Computed values

With HSE06 on r²SCAN geometries, we obtain for an O atom (bonded to 3 Ga; 3.62 Å from the defect) at an O vacancy holding one H (charge -1; as H on metal; the missing O was bonded to 2 Ga and 2 Zn; nearest metals Ga at 1.1 Å, Ga at 1.7 Å, Zn at 2.5 Å, Ga at 3.2 Å and Zn at 3.4 Å) in amorphous Ga-Zn-O with Ga:Zn = 2:1 (remark: such values missed their lab check; a learned potential made the glass; metals trap two of the electrons, and in HSE06 such forms are almost never as stable as charge +1; includes a lasting rearrangement of the glass) a quadrupole coupling C_Q of ¹⁷O of 6.39 MHz.
With RPBE//rev-vdW-DF2, we obtain for the CH₃C(O)₂CC(CH₂)O* fragmentation step giving CH₃C(O)O* + CH₂C(C)O* on an Rh(211) slab an activation barrier from the adsorbed reactant of 0.53 eV.
With ωB97X-D3(BJ), we obtain for gaseous Hf(EtCp)(NMe2)2 (name: bis(dimethylamido)(ethylcyclopentadienyl)hafnium) a shortest Hf-C distance (center to ligand) of 2.466 Å, a longest Hf-C distance (center to ligand) of 2.532 Å, a shortest Hf-N distance (center to ligand) of 2.047 Å, a longest Hf-N distance (center to ligand) of 2.062 Å, a smallest EtCp-Hf-N angle of 116 degrees and a largest EtCp-Hf-N angle of 128 degrees.
Calculations on polar orthorhombic (Pca21) Hf0.5Zr0.5O2 with Al on 6.25% of the cation sites, Y on 6.25% of the cation sites and compensating vacancies on 3.12% of the O sites (stress-free, one quasi-random Hf14Zr14Al2Y2O62 cell) with r²SCAN+rVV10 yield a density of 7.759 g/cm³ and an effective polar phonon frequency of 276 cm-1.
Calculations on an ordered monolayer of the phosphonic acid C10H6F17O3P (R-PO(OH)2 → RPO3H* + H*, R = 1H,1H,2H,2H-perfluorodecyl, H* on a surface anion) on clean (0001) facet of α-phase Al₂O₃ (coverage 2.04 molecules nm⁻², 2 per surface cell) with rev-vdW-DF2 (remark: protons moved, so the layer isn't quite the equation's product; includes a rearrangement of the surface) yield a number of gauche bonds in the tails of 0 per cell, a mean number of bonds to the surface of 3 per molecule and a mean bond length from the molecule's O to the surface's Al of 1.84 Å.
Calculations on polar orthorhombic (Pca21) ZrO2 with Ti on 6.25% of the cation sites ((001) film at 0% biaxial strain, one quasi-random Zr30Ti2O64 cell, single domain, axis 1 the long one and 3 along the polarization as counted from fluorite) with LDA (remark: not checked against measurements) yield a piezoelectric constant d33,f of a clamped film (along its normal) of -5.29 pm/V.
Calculations on an isolated pair of neutral In and Ba atoms (lowest electronic state found, relative to the separate atoms) with scalar-relativistic ωB97M-V (remark: not checked against measurements) yield an interaction energy (0.35 Å apart) of 9810.2 eV, an interaction energy (0.4 Å apart) of 6864.7 eV, an interaction energy (0.45 Å apart) of 4938.0 eV, an interaction energy (0.5 Å apart) of 3639.3 eV, an interaction energy (0.6 Å apart) of 2029.6 eV and an interaction energy (0.7 Å apart) of 1200.0 eV.
With optB88-vdW//r²SCAN+rVV10, we obtain for the reaction [C5HF6O2]* + Ru(EtCp)2 → EtCp* + [C5HF6O2]Ru(EtCp)* (Ru(EtCp)2 = bis(ethylcyclopentadienyl)ruthenium) at a full inhibitor layer of hexafluoroacetylacetone (enol) (bound by Hhfac → C5HO2F6* + ½ H2; 2.7 per nm²) on pristine Cu(111) (supercell area of 1.48 nm²) (remark: not checked against measurements; from a constrained structure, not a true saddle) a transition-state energy (relative to the separated reactants) of 2.81 eV and an activation barrier (from the adsorbed state) of 3.59 eV.
Calculations on the gas-phase dissociative ionization e⁻ + Fe(CO)4(SMe2) → Fe(CO)4⁺ + Me2S + 2 e⁻ with PBE0-D3(BJ)//ωB97X-D3(BJ) (remark: not checked against measurements; the double hybrid and the other functionals disagree; a ground state's spin is unsure) yield a thermochemical threshold energy at 0 K of 8.48 eV.
Calculations on gaseous RuFCl2⁺ (triplet, cation of: dichlorofluororuthenium) with PBE0-D3(BJ)//ωB97X-D3(BJ) (remark: a ground state's spin is unsure) yield an electronic energy of the quintet relative to the triplet of 0.01 eV.
With HISS, we obtain for H interstitial near the amorphous Al₂O₃/amorphous InGaZn₄O₇ interface (depth of 1.2 Å in amorphous InGaZn₄O₇ from interface 1, 1 O neighbor(s) in charge state +1, 1 In neighbor(s) in charge state -1, E_F = E_VBM of a-InGaZn₄O₇, referenced to molecular H₂) (remark: one site in one model; its depth differs with its charge; not checked against measurements) a formation energy (charge +1) of -3.24 eV.
With LAK on r²SCAN geometries, we obtain for an In atom (bonded to 5 O and 1 H; to 6 O without the defect; 2.27 Å from the defect) at an O vacancy holding one H (charge -1; as H on metal; the missing O was bonded to 3 In and 1 Zn; nearest metals In at 2.2 Å, In at 2.2 Å, Zn at 2.3 Å, In at 2.3 Å and Ga at 3.2 Å) in amorphous In-Ga-Zn-O (In:Ga:Zn = 4:2:3) (remark: such values missed their lab check, which had only other elements; a learned potential made the glass; it may ionize in a larger cell; metals trap two of the electrons, and in HSE06 such forms are almost never as stable as charge +1; the sign means little, as η is near 1) a quadrupole coupling C_Q of ¹¹⁵In of -144 MHz.
With r²SCAN+rVV10, we obtain for the reaction TiCl4 → TiCl3* + Cl* at a full inhibitor layer of acetylacetone (enol) (bound by Hacac → C5H7O2* + ½ H2; 3.4 per nm²), less one molecule per cell, on bare TiN(100) (1.78 nm² cell) (remark: not checked against measurements; from a constrained structure, not a true saddle; the top may be a constrained point on the way into the layer) a transition-state energy (relative to the separated reactants) of -1.14 eV and a shift of the transition-state energy by the inhibitor (inhibited less uninhibited surface, each at its best site) of 1.99 eV.
Calculations on the reaction Si3H8(g) + H* → Si2H5* + SiH4(g) (exchange with a surface group; the molecule's Si atom gives one of its own H atoms to the leaving group, and takes the surface's) at a surface Si atom that is rebonded to a step on hydrogen-covered silicon (001)-2×1 surface containing rebonded SB steps (surface supercell of 4.73 nm²) with HSE06-D3(BJ)//r²SCAN+rVV10 (remark: not checked against measurements) yield an activation barrier (from the adsorbed state) of 1.75 eV, a transition-state energy (relative to the separated reactants) of 1.12 eV, a reverse barrier (from the adsorbed products) of 2.01 eV and an overall barrier (largest rise from any state to a later one, desorption included) of 1.75 eV.
Calculations on paired Y_Hf and V_O at the 180° DW on (010) in o-HfO₂ (Pca2_1) (X_2^- mode changes sign across the DW, polar layers unshifted (locally Pbca), q = +1, pair at (0, 0, 0) and (0.25, -0.25, 0.25) in the nonpolar reference cell, O_3c site, 1 pair/53 Å² of DW, DW motion by O shifts across the cation plane) with PBEsol on r²SCAN+rVV10 geometries (remark: not checked against measurements) yield a barrier for the same area of wall without the defect of 0.806 eV.
With HSE06 on r²SCAN geometries, we obtain for an In atom (neighbours O at 2.06, 2.14, 2.15, 2.22 and 2.24 Å; nearest metal Zn at 2.90 Å; 3.84 Å from the defect) at interstitial H (charge 0; as H on metal; nearest metals Zn at 1.8 Å, Zn at 1.8 Å, Zn at 2.9 Å, Zn at 3.1 Å and In at 3.6 Å) in amorphous In-Zn-O with In:Zn = 1:1 (remark: a learned potential made the glass; this form is never the stable one in HSE06) a net s spin on the atom (in its PAW sphere) of -0.003 electrons, a net p spin on the atom (in its PAW sphere) of -0.002 electrons and a net d spin on the atom (in its PAW sphere) of 0.002 electrons.
Calculations on a copper substitutional on gallium in CuAu-I ordered InGaAs₂ (chemically ordered alloy, most stable configuration at every charge state) with HSE06 (remark: not checked against measurements) yield a change in formation energy at a hydrostatic volume change of -1.5% (charge -1, Fermi level at the valence band top) of -33 meV, a change in formation energy at a hydrostatic volume change of +1.5% (charge -1, Fermi level at the valence band top) of 31 meV, a change in formation energy at -2% biaxial strain in the (001) plane (charge -1, Fermi level at the valence band top) of 2 meV, a change in formation energy at +2% biaxial strain in the (001) plane (charge -1, Fermi level at the valence band top) of -47 meV, a change in formation energy at -1% strain under uniaxial stress along [100] of the tetragonal cell (charge -1, Fermi level at the valence band top) of -37 meV and a change in formation energy at +1% strain under uniaxial stress along [100] of the tetragonal cell (charge -1, Fermi level at the valence band top) of -37 meV.
Calculations on gaseous Co(CO)2(NO)(NH3) (name: amminedicarbonyl(nitrosyl)cobalt) with ωB97X-D3(BJ) yield a Co-C distance (center to ligand) of 1.833 Å, a shortest Co-N distance (center to ligand) of 1.715 Å, a longest Co-N distance (center to ligand) of 2.132 Å, a C-Co-C angle of 102 degrees, a smallest C-Co-N angle of 102 degrees and a largest C-Co-N angle of 119 degrees.
Calculations on a surface Al atom (bonded to 9 Al, and to Cl of the adsorbate; 0.2 Å above the adsorbate-free surface's top heavy atom; one of 2 alike) beside intact adsorbed AlCl3 on bare Al(111) surface (0.91 nm⁻² coverage) with r²SCAN+rVV10 yield a shortest bond length Al-Al of 2.81 Å, a longest bond length Al-Al of 2.98 Å and a bond length Al-Cl (to the adsorbate) of 2.53 Å.
With rev-vdW-DF2, we obtain for a 180°-twisted SnSe₂ bilayer with AbC AcB stacking (biaxial strain of +4%, stacking sequence read from the bottom up, capital letters denote anions) (remark: not checked against measurements) an electrostatic potential step (vacuum above minus below) of 44.2 mV, an interlayer shear mode of rigid layers of 21.7 cm-1, an interlayer breathing mode of rigid layers of 30.4 cm-1 and a mean electrostatic potential at the upper layer's atoms minus the lower's of 49.0 mV.
With transition-state theory on r²SCAN-D4//PBE0-D3(BJ), we obtain for the gas-phase reaction GeI4 + H2S → GeI3(SH) + HI (remark: not checked against measurements; the barrier from the reactants' complex may be much higher) a log10 of the rate per molecule in s⁻¹ under 100 Pa of the co-reactant (200 °C) of -9.5, a log10 of the rate per molecule in s⁻¹ under 100 Pa of the co-reactant (300 °C) of -7.3 and a log10 of the rate per molecule in s⁻¹ under 100 Pa of the co-reactant (400 °C) of -5.7.
With optB88-vdW//r²SCAN+rVV10, we obtain for the reaction C5H14NSi* + H2O → SiMe3(NMe2) + OH* at a full inhibitor layer of (dimethylamino)trimethylsilane (bound by SiMe3(NMe2) → SiC5H14N* + ½ H2; 2.0 per nm²) on pristine W(110) (supercell area of 1.48 nm²) (remark: r2SCAN+rVV10 missed its lab check on layers' densities and losses) an activation barrier (from the adsorbed state) of 0.48 eV, a transition-state energy (relative to the separated reactants) of 0.22 eV, a reaction energy (from the separated reactants to the adsorbed products) of -0.80 eV, a reaction energy (from the separated reactants to the separated products) of 0.30 eV, a reaction energy (from the separated reactants to the separated products, with the surface annealed) of 0.02 eV and a desorption energy of the gaseous product of 1.09 eV.
Calculations on an adlayer of acac on Ru(10-15) (1.35 nm² cell, acac: acetylacetonate) with rev-vdW-DF2 (remark: lies above a mixture of thinner and denser layers in rev-vdW-DF2) yield a work function (3.7 per nm²) of 3.02 eV and a mean Bader charge per adsorbate (3.7 per nm²) of -0.69 e.
With r²SCAN, we obtain for the Σ59 (553)[1-10] symmetric tilt grain boundary in rock-salt HfN (remark: a lower structure may exist; may depend on the cell's size) a radius of the largest interstitial hole, to the nearest nucleus of 2.22 Å.